Relaxed structures from a DFT study of the C vacancy at the Lomer edge dislocation in C (Fd-3m)

They can include metastable forms and reference structures, such as a clean host or a free molecule. Learned potentials proposed many of the starting structures, and made any amorphous part.

The defect in the dipole's cell (C559, charge -1, net moment 3 μB), relaxed in r2SCAN:
559
Lattice="12.608 -12.6352 -1.2587 12.6073 12.6352 1.2585 0 0 10.0687" pbc="T T T"
C 12.613 -11.269 0.001
C 13.983 -10.378 0
C 11.477 -10.329 0.003
C 12.911 -7.664 0
C 15.447 -7.687 -0.001
C 7.975 -7.57 0
C 10.436 -7.632 0
C 11.686 -6.758 0
C 14.191 -6.769 -0.001
C 16.752 -6.781 0
C 6.722 -6.737 0
C 9.223 -6.742 0
C 5.482 -4.232 0
C 7.962 -4.232 -0.001
C 10.397 -4.133 0
C 12.863 -4.069 0
C 15.412 -4.03 -0.001
C 18.033 -3.973 0.001
C 20.627 -3.973 0.001
C 6.722 -3.434 -0.001
C 4.311 -3.305 0
C 9.133 -3.305 -0.001
C 11.554 -3.19 0
C 14.057 -3.146 -0.001
C 16.644 -3.081 -0.003
C 22.015 -3.081 -0.003
C 5.923 -0.848 -0.001
C 7.521 -0.848 -0.001
C 0.99 -0.47 0
C 3.499 -0.545 0
C 9.945 -0.545 -0.001
C 12.454 -0.47 0
C 14.98 -0.416 0.002
C 23.679 -0.416 0.001
C 17.564 -0.298 -0.007
C 21.095 -0.298 -0.007
C 19.33 -3.106 0.074
C 19.33 -2.1 1.217
C 17.758 -1.189 1.243
C 20.9 -1.189 1.243
C 12.47 -12.158 1.258
C 14.068 -9.483 1.258
C 11.564 -9.439 1.259
C 12.869 -8.56 1.259
C 15.413 -8.6 1.258
C 10.4 -8.502 1.258
C 6.722 -5.901 1.258
C 9.222 -5.895 1.258
C 11.686 -5.875 1.258
C 14.19 -5.861 1.258
C 16.75 -5.857 1.261
C 19.33 -5.851 1.259
C 5.469 -5.068 1.258
C 7.975 -5.068 1.258
C 10.434 -5.003 1.258
C 12.906 -4.966 1.258
C 15.444 -4.944 1.258
C 18.025 -4.915 1.261
C 6.722 -2.625 1.258
C 4.377 -2.438 1.258
C 9.066 -2.438 1.258
C 11.464 -2.297 1.258
C 13.972 -2.251 1.258
C 16.576 -2.182 1.254
C 22.083 -2.182 1.254
C 5.637 -1.675 1.258
C 7.807 -1.676 1.258
C 3.317 -1.433 1.258
C 10.127 -1.433 1.258
C 12.599 -1.358 1.258
C 15.13 -1.305 1.258
C 23.529 -1.305 1.258
C 5.169 1.19 1.258
C 8.275 1.189 1.258
C 2.537 1.312 1.258
C 10.907 1.312 1.258
C 13.438 1.366 1.259
C 15.905 1.445 1.262
C 22.754 1.446 1.262
C 18.242 1.67 1.254
C 20.417 1.67 1.254
C 6.721 2.075 1.258
C 3.977 2.186 1.258
C 9.467 2.186 1.258
C 12.068 2.257 1.259
C 14.575 2.306 1.262
C 16.98 2.438 1.258
C 21.678 2.438 1.258
C 19.329 2.62 1.256
C 5.427 4.905 1.258
C 8.016 4.905 1.258
C 10.604 4.948 1.258
C 13.141 4.971 1.258
C 15.615 5.004 1.258
C 18.076 5.065 1.258
C 6.722 5.846 1.258
C 9.299 5.854 1.258
C 11.86 5.866 1.258
C 14.365 5.877 1.258
C 16.829 5.893 1.258
C 15.654 8.503 1.258
C 10.639 8.606 1.257
C 13.188 8.566 1.258
C 14.497 9.445 1.258
C 11.994 9.49 1.258
C 12.61 -11.271 2.516
C 13.982 -10.379 2.516
C 11.473 -10.333 2.516
C 12.91 -7.664 2.516
C 15.446 -7.688 2.518
C 7.975 -7.571 2.517
C 10.436 -7.632 2.517
C 11.686 -6.758 2.517
C 14.19 -6.769 2.516
C 16.75 -6.784 2.518
C 6.722 -6.737 2.516
C 9.222 -6.742 2.516
C 5.481 -4.232 2.517
C 7.962 -4.232 2.517
C 10.398 -4.132 2.517
C 12.864 -4.069 2.517
C 15.411 -4.031 2.516
C 18.015 -3.972 2.515
C 20.644 -3.972 2.515
C 6.722 -3.434 2.517
C 4.31 -3.305 2.517
C 9.133 -3.305 2.517
C 11.556 -3.19 2.517
C 14.061 -3.147 2.516
C 16.646 -3.087 2.515
C 22.013 -3.087 2.515
C 19.33 -2.994 2.516
C 5.922 -0.848 2.517
C 7.521 -0.848 2.517
C 0.984 -0.471 2.517
C 3.497 -0.546 2.517
C 9.947 -0.546 2.517
C 12.459 -0.471 2.517
C 14.993 -0.422 2.517
C 23.666 -0.422 2.516
C 17.604 -0.316 2.511
C 21.055 -0.316 2.511
C 5 0.312 2.517
C 8.443 0.312 2.517
C 2.395 0.427 2.517
C 11.049 0.427 2.517
C 13.582 0.477 2.517
C 16.094 0.551 2.517
C 22.565 0.551 2.516
C 18.528 0.843 2.513
C 20.131 0.843 2.513
C 6.722 2.999 2.517
C 4.043 3.09 2.517
C 9.4 3.09 2.517
C 11.984 3.152 2.517
C 14.487 3.196 2.518
C 16.916 3.303 2.516
C 21.743 3.303 2.516
C 19.329 3.429 2.516
C 5.409 3.972 2.517
C 8.034 3.972 2.517
C 10.638 4.035 2.517
C 13.182 4.075 2.517
C 15.651 4.133 2.517
C 18.089 4.229 2.516
C 20.57 4.229 2.516
C 16.829 6.74 2.517
C 9.301 6.779 2.52
C 11.861 6.774 2.516
C 14.366 6.76 2.517
C 15.617 7.632 2.517
C 8.027 7.72 2.519
C 10.607 7.691 2.516
C 13.145 7.669 2.517
C 14.587 10.338 2.517
C 12.079 10.384 2.517
C 13.452 11.277 2.517
C 12.47 -12.158 3.775
C 14.067 -9.484 3.775
C 11.564 -9.439 3.774
C 12.869 -8.561 3.774
C 15.412 -8.601 3.775
C 10.4 -8.502 3.775
C 6.722 -5.901 3.775
C 9.222 -5.895 3.775
C 11.686 -5.875 3.775
C 14.19 -5.861 3.775
C 16.751 -5.853 3.775
C 19.33 -5.846 3.775
C 5.469 -5.067 3.775
C 7.975 -5.068 3.775
C 10.434 -5.003 3.775
C 12.907 -4.966 3.775
C 15.444 -4.944 3.775
C 18.032 -4.903 3.775
C 6.722 -2.625 3.775
C 4.377 -2.438 3.775
C 9.067 -2.438 3.775
C 11.466 -2.297 3.775
C 13.976 -2.252 3.775
C 16.581 -2.184 3.775
C 22.079 -2.184 3.775
C 19.33 -2.075 3.775
C 5.636 -1.675 3.775
C 7.807 -1.675 3.775
C 3.315 -1.433 3.775
C 10.128 -1.433 3.775
C 12.601 -1.359 3.775
C 15.136 -1.306 3.775
C 23.523 -1.306 3.775
C 17.772 -1.189 3.775
C 20.887 -1.189 3.775
C 5.168 1.189 3.775
C 8.275 1.189 3.775
C 2.536 1.311 3.775
C 10.908 1.311 3.775
C 13.441 1.364 3.775
C 15.916 1.436 3.775
C 22.743 1.436 3.775
C 18.243 1.67 3.775
C 20.416 1.67 3.775
C 6.721 2.075 3.775
C 3.976 2.185 3.775
C 9.467 2.185 3.775
C 12.069 2.256 3.775
C 14.578 2.302 3.775
C 16.982 2.437 3.775
C 21.677 2.437 3.775
C 19.329 2.62 3.775
C 5.426 4.905 3.776
C 8.017 4.905 3.776
C 10.605 4.947 3.776
C 13.141 4.971 3.775
C 15.616 5.003 3.775
C 18.077 5.065 3.775
C 6.722 5.847 3.776
C 9.302 5.852 3.776
C 11.861 5.866 3.775
C 14.365 5.877 3.775
C 16.829 5.893 3.775
C 15.653 8.503 3.775
C 10.641 8.604 3.775
C 13.187 8.566 3.775
C 14.495 9.445 3.775
C 11.99 9.488 3.775
C 12.613 -11.269 5.032
C 13.983 -10.378 5.033
C 11.477 -10.329 5.03
C 12.91 -7.664 5.033
C 15.446 -7.689 5.032
C 7.975 -7.57 5.034
C 10.436 -7.632 5.033
C 11.686 -6.758 5.033
C 14.19 -6.769 5.033
C 16.749 -6.784 5.032
C 6.722 -6.737 5.034
C 9.223 -6.742 5.033
C 5.481 -4.232 5.034
C 7.962 -4.232 5.034
C 10.397 -4.133 5.034
C 12.864 -4.069 5.034
C 15.411 -4.032 5.034
C 18.015 -3.972 5.035
C 20.644 -3.972 5.035
C 6.722 -3.434 5.034
C 4.31 -3.305 5.034
C 9.133 -3.305 5.034
C 11.556 -3.19 5.034
C 14.061 -3.147 5.034
C 16.646 -3.087 5.035
C 22.013 -3.087 5.035
C 19.33 -2.994 5.034
C 5.922 -0.848 5.034
C 7.521 -0.848 5.034
C 0.984 -0.471 5.033
C 3.497 -0.546 5.034
C 9.947 -0.546 5.034
C 12.459 -0.471 5.033
C 14.993 -0.422 5.033
C 23.666 -0.422 5.033
C 17.604 -0.316 5.039
C 21.055 -0.316 5.039
C 5 0.312 5.034
C 8.443 0.312 5.034
C 2.395 0.427 5.034
C 11.049 0.427 5.033
C 13.582 0.477 5.033
C 16.094 0.551 5.033
C 22.565 0.551 5.033
C 18.528 0.843 5.037
C 20.131 0.843 5.037
C 6.722 2.999 5.034
C 4.042 3.09 5.034
C 9.401 3.089 5.034
C 11.984 3.151 5.033
C 14.487 3.196 5.032
C 16.916 3.303 5.034
C 21.743 3.303 5.033
C 19.329 3.429 5.034
C 5.409 3.971 5.034
C 8.034 3.971 5.034
C 10.639 4.034 5.033
C 13.182 4.075 5.033
C 15.651 4.133 5.033
C 18.089 4.229 5.034
C 20.57 4.229 5.034
C 16.829 6.74 5.034
C 9.3 6.782 5.034
C 11.861 6.774 5.034
C 14.365 6.76 5.034
C 15.617 7.632 5.034
C 8.019 7.732 5.034
C 10.607 7.691 5.034
C 13.144 7.669 5.034
C 14.585 10.338 5.034
C 12.075 10.383 5.034
C 13.449 11.277 5.034
C 12.476 -12.156 6.291
C 14.068 -9.483 6.292
C 11.564 -9.439 6.291
C 12.869 -8.56 6.292
C 15.413 -8.6 6.292
C 10.401 -8.501 6.292
C 6.722 -5.901 6.292
C 9.222 -5.895 6.292
C 11.686 -5.875 6.292
C 14.19 -5.861 6.292
C 16.75 -5.857 6.289
C 19.33 -5.851 6.29
C 5.469 -5.068 6.292
C 7.975 -5.068 6.292
C 10.434 -5.003 6.292
C 12.906 -4.967 6.292
C 15.444 -4.945 6.292
C 18.025 -4.915 6.289
C 6.722 -2.625 6.292
C 4.377 -2.439 6.292
C 9.066 -2.438 6.292
C 11.464 -2.297 6.292
C 13.973 -2.251 6.292
C 16.576 -2.182 6.296
C 22.083 -2.182 6.296
C 19.33 -2.1 6.333
C 5.637 -1.676 6.292
C 7.807 -1.676 6.292
C 3.316 -1.433 6.292
C 10.127 -1.433 6.292
C 12.599 -1.358 6.292
C 15.13 -1.305 6.292
C 23.529 -1.305 6.292
C 17.759 -1.189 6.307
C 20.9 -1.189 6.307
C 5.169 1.189 6.292
C 8.275 1.189 6.292
C 2.537 1.312 6.292
C 10.907 1.312 6.292
C 13.438 1.366 6.291
C 15.905 1.446 6.288
C 22.754 1.445 6.288
C 18.242 1.67 6.296
C 20.417 1.67 6.296
C 6.721 2.075 6.292
C 3.976 2.185 6.292
C 9.467 2.185 6.292
C 12.068 2.257 6.292
C 14.575 2.306 6.288
C 16.98 2.438 6.292
C 21.678 2.438 6.292
C 19.329 2.619 6.294
C 5.426 4.905 6.291
C 8.017 4.905 6.291
C 10.605 4.947 6.291
C 13.141 4.971 6.292
C 15.615 5.003 6.292
C 18.076 5.065 6.292
C 6.722 5.847 6.292
C 9.302 5.852 6.291
C 11.861 5.866 6.292
C 14.365 5.877 6.292
C 16.829 5.893 6.292
C 15.653 8.503 6.292
C 10.641 8.604 6.293
C 13.187 8.566 6.292
C 14.495 9.445 6.292
C 11.99 9.488 6.292
C 18.033 -3.972 7.549
C 20.627 -3.973 7.549
C 19.33 -3.105 7.476
C 14.98 -0.416 7.549
C 23.679 -0.416 7.548
C 13.576 0.479 7.55
C 16.072 0.57 7.539
C 22.587 0.57 7.539
C 14.487 3.196 7.55
C 9.301 6.779 7.547
C 8.027 7.72 7.548
C 12.614 -11.269 7.551
C 13.984 -10.378 7.551
C 11.477 -10.329 7.551
C 12.911 -7.664 7.551
C 15.447 -7.687 7.551
C 7.975 -7.57 7.551
C 10.436 -7.631 7.551
C 11.686 -6.758 7.551
C 14.191 -6.769 7.551
C 16.752 -6.781 7.55
C 6.722 -6.736 7.551
C 9.223 -6.742 7.551
C 5.482 -4.232 7.551
C 7.962 -4.232 7.551
C 10.397 -4.133 7.551
C 12.863 -4.07 7.55
C 15.412 -4.03 7.551
C 6.722 -3.434 7.551
C 4.311 -3.305 7.551
C 9.133 -3.305 7.551
C 11.554 -3.19 7.551
C 14.057 -3.146 7.551
C 16.645 -3.081 7.553
C 22.015 -3.081 7.553
C 5.923 -0.848 7.551
C 7.521 -0.848 7.551
C 0.99 -0.47 7.55
C 3.498 -0.545 7.551
C 9.945 -0.545 7.551
C 12.454 -0.47 7.55
C 17.564 -0.298 7.556
C 21.095 -0.299 7.556
C 5.001 0.312 7.551
C 8.442 0.312 7.551
C 2.397 0.427 7.551
C 11.047 0.427 7.551
C 18.522 0.84 7.557
C 20.137 0.84 7.557
C 6.722 2.999 7.551
C 4.043 3.09 7.551
C 9.4 3.09 7.551
C 11.983 3.152 7.551
C 16.915 3.305 7.551
C 21.744 3.305 7.551
C 19.329 3.431 7.551
C 5.409 3.972 7.551
C 8.034 3.972 7.551
C 10.638 4.035 7.551
C 13.182 4.075 7.55
C 15.65 4.134 7.551
C 18.088 4.23 7.551
C 20.57 4.23 7.551
C 16.829 6.74 7.551
C 11.861 6.774 7.551
C 14.366 6.76 7.551
C 15.617 7.632 7.551
C 10.607 7.691 7.551
C 13.145 7.669 7.551
C 14.587 10.338 7.55
C 12.079 10.384 7.551
C 13.452 11.277 7.55
C 12.476 -12.156 8.811
C 14.068 -9.483 8.81
C 11.565 -9.439 8.81
C 12.87 -8.56 8.81
C 15.413 -8.6 8.809
C 10.401 -8.501 8.81
C 6.722 -5.901 8.809
C 9.222 -5.895 8.809
C 11.686 -5.875 8.809
C 14.191 -5.86 8.809
C 16.756 -5.85 8.809
C 19.33 -5.848 8.809
C 5.469 -5.068 8.809
C 7.975 -5.068 8.809
C 10.434 -5.003 8.809
C 12.907 -4.966 8.809
C 15.446 -4.943 8.809
C 18.037 -4.906 8.809
C 6.722 -2.625 8.809
C 4.379 -2.439 8.809
C 9.065 -2.438 8.809
C 11.459 -2.296 8.809
C 13.954 -2.249 8.809
C 16.538 -2.168 8.809
C 22.121 -2.168 8.809
C 5.637 -1.676 8.809
C 7.806 -1.676 8.809
C 3.319 -1.434 8.809
C 10.124 -1.433 8.809
C 12.59 -1.358 8.809
C 15.098 -1.304 8.809
C 23.561 -1.304 8.809
C 17.545 -1.085 8.809
C 21.113 -1.085 8.809
C 5.169 1.189 8.809
C 8.274 1.189 8.809
C 2.537 1.312 8.809
C 10.906 1.312 8.809
C 13.438 1.366 8.809
C 15.906 1.445 8.809
C 22.753 1.446 8.809
C 18.242 1.672 8.809
C 20.417 1.672 8.809
C 6.721 2.075 8.809
C 3.977 2.186 8.809
C 9.466 2.186 8.809
C 12.067 2.257 8.809
C 14.575 2.306 8.809
C 16.98 2.439 8.809
C 21.679 2.439 8.809
C 19.329 2.622 8.809
C 5.427 4.905 8.809
C 8.016 4.905 8.809
C 10.604 4.948 8.81
C 13.141 4.971 8.809
C 15.615 5.004 8.809
C 18.076 5.065 8.809
C 6.722 5.846 8.809
C 9.299 5.854 8.809
C 11.861 5.866 8.81
C 14.365 5.877 8.809
C 16.828 5.894 8.809
C 15.654 8.503 8.809
C 10.639 8.606 8.81
C 13.188 8.566 8.809
C 14.497 9.445 8.809
C 11.994 9.49 8.809
C 5.001 0.312 10.068
C 8.442 0.312 10.068
C 2.397 0.427 10.068
C 11.047 0.427 10.068
C 13.576 0.479 10.069
C 16.072 0.57 10.08
C 22.587 0.57 10.08
C 18.522 0.84 10.062
C 20.137 0.84 10.062
C 6.722 2.999 10.068
C 4.043 3.09 10.068
C 9.4 3.09 10.068
C 11.983 3.152 10.068
C 14.487 3.196 10.069
C 16.915 3.305 10.068
C 21.744 3.305 10.068
C 19.329 3.431 10.067
C 5.409 3.972 10.068
C 8.034 3.972 10.068
C 10.638 4.035 10.068
C 13.182 4.075 10.068
C 15.65 4.134 10.068
C 18.088 4.23 10.068
C 20.57 4.23 10.068
C 16.829 6.741 10.068
C 9.296 6.785 10.068
C 11.86 6.775 10.068
C 14.365 6.76 10.068
C 15.617 7.632 10.068
C 8.015 7.729 10.068
C 10.605 7.692 10.068
C 13.144 7.669 10.068
C 14.592 10.339 10.068
C 12.097 10.387 10.068
C 13.46 11.277 10.068
